Calculated properties

the gas-phase dissociation HNMe2 → CH2NHMe + H, parent molecule: dimethylamine / r2SCAN-D4//ωB97X-D3(BJ) (remark: not checked against measurements) / bond dissociation energy at 0 K: 3.69 eV
isolated C⁰–Se⁰ atom pair, zero of energy at infinitely separated atoms, lowest electronic state obtained / scalar-relativistic MP2 (remark: not checked against measurements) / interaction energy (0.4 Å apart): 843.6 eV / interaction energy (0.45 Å apart): 602.6 eV / interaction energy (0.5 Å apart): 440.2 eV / interaction energy (0.6 Å apart): 250.5 eV / interaction energy (0.7 Å apart): 152.1 eV / interaction energy (0.8 Å apart): 93.74 eV
the gas-phase reaction Ag(hfac)(CNMe) → Ag(hfac) + CNMe, CNMe: methyl isocyanide, hfac: hexafluoroacetylacetonato / PBE0-D3(BJ) / Ag-C distance to the leaving ligand in the reactant: 2.011 Å / total Wiberg-Mayer bond order to the leaving ligand: 0.56 / relaxed force constant of the bond that breaks: 159 N/m / Bader charge on the leaving ligand in the reactant: 0.13 e / electronic dissociation energy to unrelaxed fragments: 161 kJ/mol
gaseous Ti(NMe2)4(CO) / PBE0-D3(BJ) / dipole moment: 0.46 D / HOMO energy: -5.82 eV / theoretical HOMO-LUMO gap: 5.33 eV / zero-point energy: 873.1 kJ/mol / standard entropy at 298 K: 677 J/(mol K) / harmonic wavenumber of the strongest infrared band: 2965 cm-1
amorphous SiO2 with 4.1 OH per nm², reaction O-[C6H15Si]* + MoO2Cl2 → O-MoOCl2(O[C6H15Si])* at a full inhibitor layer of butyl(dimethylamino)dimethylsilane (bound by SiMe2(nBu)(NMe2) + H* → SiC6H15* + C2H7N; 2.1 per nm²), 1.45 nm² cell, gas at 10 Pa / transition-state theory on optB88-vdW//r2SCAN+rVV10 (remark: not checked against measurements; one patch of a glass that a learned potential made; the product can fall back, so it assumes a further step that takes 1 s; the slab has a lower form; with estimated vibrations) / log10 of the net rate per site in s⁻¹, ignoring competing reactions (250 °C): -12.9 / log10 of the net rate per site in s⁻¹, ignoring competing reactions (400 °C): -10.1 / log10 of the net rate per site in s⁻¹, ignoring competing reactions (550 °C): -9.8
gaseous Al(iBu)2, name: diisobutylaluminium / ωB97X-D3(BJ) / zero-point energy: 6.624 eV
F on Se's site in free-standing monolayer MoSSe (Janus 2H) / rev-vdW-DF2 (remark: such values missed their lab check) / transition level above valence band (+1/0): 0.80 eV / transition level below conduction band (+1/0): 0.81 eV / transition level relative to the vacuum level (+1/0): -5.06 eV / transition level above valence band (0/-1): 1.82 eV / transition level below conduction band (0/-1): -0.21 eV / transition level relative to the vacuum level (0/-1): -4.04 eV
Mo in Im-3m, dissolved Ti / RPBE on r2SCAN geometries (remark: the same calculation in r2SCAN missed its lab check on differences between solutes) / equilibrium activation energy of diffusion by vacancies, from its most stable site: 4.11 eV
titanium disilicide in #70, niobium interstitial defect / r2SCAN (remark: not checked against measurements; a lower, disordered structure isn't counted; it pushes an atom of Ti off its site) / solution energy (against bulk Nb): 2.55 eV
gaseous InCl(OH)2⁺, doublet, cation of: chlorodihydroxoindium / ωB97X-D3(BJ) / Hirshfeld charge on the In atom: 0.95 e / Hirshfeld charge on the Cl atom: -0.06 e / least positive Hirshfeld charge on one hydroxo ligand: -0.15 e / most positive Hirshfeld charge on one hydroxo ligand: 0.26 e / Hirshfeld spin population on the In atom: 0.02 / Hirshfeld spin population on the Cl atom: 0.00
first transition structure in the reaction where the OH⁻ anion cleaves the Si–N bond of Si(NH2)2F–NH2 (a molecular model of silicon nitride) in water, 3 further explicit waters, etchant at 1 mol/L, associative path; at this point: Si-O forms and H transfer / ωB97M-V/SMD//B3LYP-D4 / Si-N Wiberg bond order (bond to the leaving group): 0.81 / intrinsic atomic orbital charge on the central Si: 1.84 e / intrinsic atomic orbital charge on the leaving N: -1.06 e / Si-O Wiberg bond order (forming bond): 0.11
amorphous multicomponent oxide with In, Ga and Zn cations in a mole ratio of 1:2:1, O atom (bonded to 3 In; 3.55 Å from the defect) at an O vacancy holding one H (charge -1; as H on metal; the missing O was bonded to 1 In, 2 Ga and 1 Zn; nearest metals Ga at 1.6 Å, In at 1.8 Å, Ga at 2.1 Å, Zn at 2.6 Å and Zn at 3.6 Å) / r2SCAN (remark: such values missed their lab check; a learned potential made the glass; metals trap two of the electrons, and in HSE06 such forms are almost never as stable as charge +1) / quadrupole coupling C_Q of ¹⁷O: 5.86 MHz / field-gradient asymmetry η: 0.33
HfZrO4 in P-1, interstitial N, an ordered alloy / r2SCAN (remark: the guest may have taken a host atom's site) / Bader charge of the N atom (defect charge -3): -1.73 e
alpha-Al2O3 in R-3c, Cu on Al's site, charge 0, spin 1, about C3 symmetry, nucleus: Al with 6 O at 1.84 to 1.98 Å, 3.24 Å from the atom with the most spin, mean of 3 alike / PBEsol on HSE06 geometries / quadrupole coupling eQVzz/h of ²⁷Al: 2.06 MHz / net spin on the atom (in its Voronoi cell): 0.001 electrons
CH3CHO on the Al/Co-terminated (110) surface of CoAl / r2SCAN+rVV10//rev-vdW-DF2 (remark: the same calculation in rev-vdW-DF2 missed its lab check on binding energies; the slab's lower magnetic state isn't used) / harmonic free energy of adsorption at 10 Pa (200 °C): -0.53 eV / harmonic free energy of adsorption at 10 Pa (300 °C): -0.25 eV / harmonic free energy of adsorption at 10 Pa (400 °C): 0.03 eV
a-Ga-Zn-O (cation ratio Ga:Zn = 5:1), O atom (bonded to 3 Ga at 1.81 to 1.96 Å), undefected host, quenched structure no. 1 / r2SCAN (remark: such values missed their lab check; a learned potential made the glass; the sign means little, as η is near 1) / quadrupole coupling C_Q of ¹⁷O: 5.14 MHz / field-gradient asymmetry η: 0.90
reaction TeO2(OH)2(g) + e⁻ → TeO(OH)2⁺(g) + O(g) + 2e⁻ / CCSD(T)//ωB97X-D3(BJ) (remark: not checked against measurements) / thermochemical threshold energy at 0 K: 12.41 eV
NH3/β-Ga2O3(010) adsorption system, bare surface, molecular adsorption, coverage 0.73 nm⁻² / RPA+rSE@PBEsol//r2SCAN+rVV10 (remark: the surface is metastable, as it has a lower form) / adsorption energy (negative if bound): -1.90 eV
a stack of MoSe2, MoSe2 and WSe2 (bottom to top) in AbA CaC AbA stacking, sites lettered from the bottom, anions in capitals, strained to a common lattice / rev-vdW-DF2 with spin-orbit coupling (remark: not checked against measurements) / valence band maximum relative to the vacuum above (at K): -5.083 eV / share of the valence band maximum on layer 1 from the bottom: 0.00 % / share of the valence band maximum on layer 2 from the bottom: 1 % / share of the valence band maximum on layer 3 from the bottom: 99 % / conduction band minimum relative to the vacuum above (at 0.56 of the way from Γ to K): -4.217 eV / share of the conduction band minimum on layer 1 from the bottom: 29 %
amorphous multicomponent oxide with In, Ga and Zn cations in a mole ratio of 5:1:6, O atom (neighbours Ga at 2.03 Å (which has 5 O), Zn at 2.07 Å (4 O), In at 2.13 Å (6 O), In at 2.25 Å (5 O); 2.52 Å from the defect) at an O vacancy holding two H (charge 0; as two H on metals; the missing O was bonded to 2 In and 1 Ga; nearest metals Ga at 1.8 Å, In at 2.1 Å, Zn at 3.0 Å, In at 3.2 Å and Zn at 3.4 Å) / LAK on r2SCAN geometries (remark: such values missed their lab check; a learned potential made the glass; includes a lasting rearrangement of the glass) / quadrupole coupling C_Q of ¹⁷O: -2.05 MHz / field-gradient asymmetry η: 0.40
(100) AgCl, 1.81 nm² surface cell / r2SCAN+rVV10 (remark: the whole slab distorted, so it may not be the real surface) / highest occupied level of the slab (relative to vacuum): -6.19 eV / lowest unoccupied level of the slab (relative to vacuum): -4.42 eV
gas-phase reaction WF6 + cyclo[CH2SiH2CH2SiH2] → W(CH2SiH2CH2SiH2F)F5, second reactant: a molecular model of a carbosilane ring of two Si; surface modeled: a low-k organosilicate / PBE0-D3(BJ)//ωB97X-D3(BJ) (remark: not checked against measurements) / reaction enthalpy at 298 K: -63.5 kJ/mol
monoclinic hafnium dioxide, nitrogen interstitial defect, under the most favourable growth conditions for the dopant, Δμ_N = -1.03 eV relative to the elemental phase / r2SCAN with HSE06 band edges (remark: a lower state may be missing; not checked against measurements) / formation energy with Fermi level in mid gap: 5.46 eV
InAl7N8 in Cm, Cr on Al's site, an ordered alloy, on the 4b site with 4 N neighbours at a mean 1.89 Å, with the pure elements as reservoirs / rev-vdW-DF2 with HSE06 band edges (remark: not checked against measurements) / formation energy with Fermi level in mid gap: 2.84 eV / most stable charge with Fermi level in mid gap: 1 e
wurtzite GaN doped with 4.17% B on the cation sites, (0001) thin film under +3% biaxial strain, one quasirandom Ga46B2N48 supercell / r2SCAN+rVV10 (remark: not checked against measurements) / static permittivity perpendicular to c (at fixed strain): 10.84 / static permittivity along c (at fixed strain): 10.96
the second transition state in the aqueous cleavage of the Si-Si bond of Si(SiH3)2(OH)-SiH3 (a cluster model of silicon) by F⁻, no further explicit waters, etchant at 1 mol/L, associative path; at this point: Si-Si breaks / ωB97M-V/SMD//B3LYP-D4 / Si-Si Wiberg bond order (bond to the leaving group): 0.07 / intrinsic atomic orbital charge on the central Si: 1.13 e / intrinsic atomic orbital charge on the leaving Si: -0.29 e
the reaction CH2OH* → CHOH* + H* on Ni/Si-terminated NiSi(010) (axes b < a < c) / harmonic transition-state theory on r2SCAN+rVV10//rev-vdW-DF2 (remark: the same calculation in rev-vdW-DF2 missed its lab check on barriers) / log10 of the forward rate constant in s⁻¹ (200 °C): 0.3 / log10 of the forward rate constant in s⁻¹ (300 °C): 2.7 / log10 of the forward rate constant in s⁻¹ (400 °C): 4.4 / log10 of the backward rate constant in s⁻¹ (300 °C, per site at unit coverages): 3.4
AlH(CH3)2Cl* → AlH(CH3)Cl* + CH3* on Al-terminated θ-CuAl2(001) / rev-vdW-DF2 (remark: this method puts whole depositions too far uphill; an adsorbate has partly split) / reaction energy (each species adsorbed separately): -0.12 eV
Si–Si scission by OH⁻(aq) at SiH(OH)-Si in a Si(100) cluster model (edge site, H-terminated Si10 cage), explicit solvation by 3 further H2O, 1 mol dm⁻³ etchant, by an associative mechanism / r2SCAN-D4/SMD//B3LYP-D4 (remark: this method missed its lab check) / Gibbs energy of the reactant complex relative to the separated reactants (25 °C): -25.4 kJ/mol / Gibbs energy of the first transition state relative to the separated reactants (Si-O forms and H transfer, 25 °C): 34.7 kJ/mol / Gibbs energy of the first intermediate relative to the separated reactants (adduct, 25 °C): 1.4 kJ/mol / Gibbs energy of the second transition state relative to the separated reactants (Si-Si breaks, 25 °C): 17.3 kJ/mol / Gibbs energy of the second intermediate relative to the separated reactants (with the bond broken and a new group on the center, 25 °C): -24.6 kJ/mol / Gibbs energy of the third transition state relative to the separated reactants (H transfer, 25 °C): -22.1 kJ/mol
low-density amorphous structure of InGaZnO4 at 5.53 grams per cubic centimetre, O atom (bonded to 2 Ga and 2 Zn at 1.84 to 2.47 Å), undefected host, quenched structure no. 3 / r2SCAN with semicore states (remark: such values missed their lab check; a learned potential made the glass) / quadrupole coupling C_Q of ¹⁷O: -4.16 MHz
gaseous trimethylaluminium (AlMe3), C atom (bonded to 3 H and Al; one of 3 alike), isolated molecule / r2SCAN ΔSCF on r2SCAN+rVV10 geometries (remark: its lab check passed, but lacked some of these elements) / core-level C 1s binding energy (from the vacuum level, calibrated to one measured line): 289.45 eV / core-level C 1s binding-energy shift (relative to C bonded to 4 H in gaseous CH4): -1.39 eV / initial-state part of the C 1s shift (relative to C bonded to 4 H in gaseous CH4): -0.50 eV / final-state (screening) part of the C 1s shift (relative to C bonded to 4 H in gaseous CH4): -0.89 eV
the gas-phase reaction Sr(mmp)2 → Sr(mmp) + mmp, mmp: 1-methoxy-2-methyl-2-propoxo / CCSD(T)//PBE0-D3(BJ) (remark: not checked against measurements) / bond dissociation enthalpy at 298 K: 451.2 kJ/mol